First-principles data

orthorhombic iridium monosilicide (IrSi) in Pnma, antimony impurity atoms dissolved, chemical potentials bounded by the elemental phases or spontaneous vacancy formation, competing compounds not considered by DFT (r2SCAN) (remark: not checked against measurements) => equilibrium E_a for interstitial diffusion from the ground-state site, Ir-rich 5.79 eV, equilibrium E_a for interstitial diffusion from the ground-state site, Si-rich 4.33 eV
rhombohedral BTO, Cd_Ti, μ_i = μ_i(pure element) for every species by rev-vdW-DF2 with HSE06 band edges (remark: not checked against measurements) => formation energy ΔE_f with the Fermi level at the center of the bandgap 7.31 eV, stable charge state q at midgap E_F -2 e